* ordered ScIn0.5Ga0.5O3 (No. 148): r2SCAN meta-GGA me* 0.46 mₑ